Calculations on CdHg2Te2Se [Cmc21] with PET-OMAD-S (machine-learned potential) yield a bulk modulus B of 44 GPa.
Calculations on CuGa3Sb2Se2 [P-4m2, No. 115] with PET-OMat-S (machine-learned potential) yield a bulk modulus B of 50 GPa.
Calculations on Mg5ZnSe [P4/mmm, No. 123] with PBEsol yield a bulk modulus B of 40 GPa.
Calculations on Ca2CdO3 [P-3m1, No. 164] with PET-OMAD-S (machine-learned potential) yield a bulk modulus B of 119 GPa.
Calculations on K2NaSbO4 [I-4, No. 82] with PBEsol yield a bulk modulus B of 30 GPa.
Calculations on Pt2Ag3Au3 [Fmmm, No. 69] with HSE06 yield a bulk modulus B of 148 GPa.
With LDA, we obtain for MgY2In [Fm-3m, No. 225] a bulk modulus B of 62 GPa.
With rev-vdW-DF2, we obtain for AsTeCl [P63mc, No. 186] a bulk modulus B of 30 GPa.
Calculations on Sr4Po3S [Pm-3m, No. 221] with PBEsol yield a bulk modulus B of 35 GPa.
Calculations on Lu2ScBiO6 [R3, No. 146] with MACE-MPA-0+D3(BJ) (machine-learned potential) yield a bulk modulus B of 150 GPa.
Calculations on BaLu3 [P4/mmm, No. 123] with BEEF-vdW yield a bulk modulus B of 28 GPa.
With PBEsol, we obtain for TaMo5Pt2 [P-4m2, No. 115] a bulk modulus B of 274 GPa.
With PBEsol, we obtain for Sc2Pt4ZnCd [Cmmm, No. 65] (remark: doubtful: it relaxed to a cell whose proportions differ from the given one's by over 8%) a bulk modulus B of 173 GPa.
Calculations on FePt4 [I4/m] with EAM (force field) yield a bulk modulus B of 283 GPa.
With PET-MAD-S 1.6 (machine-learned potential), we obtain for Ca3Cd2 [P-3m1] a bulk modulus B of 27 GPa.
Calculations on In3AlAs2SbP [Cm, No. 8] with PBEsol yield a bulk modulus B of 57 GPa.
Calculations on SrCaSnO4 [Pmc21, No. 26] with HISS yield a bulk modulus B of 132 GPa.
Calculations on YCu3P [P4mm, No. 99] with PBEsol yield a bulk modulus B of 129 GPa.
Calculations on Nb2H [C222, No. 21] with PBEsol yield a bulk modulus B of 188 GPa.
Calculations on Nb3AsP2 [P-6m2, No. 187] with PET-OMat-S (machine-learned potential) yield a bulk modulus B of 177 GPa.
With MACE-MPA-0 (machine-learned potential), we obtain for LiScSTe [P3m1] a bulk modulus B of 47 GPa.
Calculations on Mg4NiTl [I422, No. 97] with HSE06 yield a bulk modulus B of 54 GPa.
Calculations on ScGa2AlN4 [Pmm2, No. 25] with PBEsol yield a bulk modulus B of 176 GPa.
Calculations on HfRuI2Br4 [C2/m] with vdW-DF yield a bulk modulus B of 10 GPa.